First-principles data

tetragonal strontium titanium oxide, Ru(Ti), total magnetization (μB): 3 for q = +1, 2 for q = 0 / DFT-HSE06 (remark: the carrier changes its orbital on the way; depends on the cell's size; may include a distortion of the host itself; such barriers missed their lab check, and real ones can be far lower) / Marcus capture barrier (electron capture at charge +1): 0.09 eV / classical capture barrier from the configuration-coordinate curves (hole capture at charge 0): 0.32 eV / Marcus capture barrier (hole capture at charge 0): 0.29 eV
4H-SiC (P63mc), Cl on C's site next to P on C's site, 4H polytype, charge -1, spin 1/2, on the hexagonal site of C and the quasi-cubic site of C, about C1 symmetry, nucleus: P with 4 Si at 2.10 to 2.15 Å, part of the defect, 4.85 Å from the atom with the most spin / DD-PBE0 on HSE06 geometries (remark: probably depends on the cell's size) / net spin on the atom (in its Voronoi cell): 0.000 electrons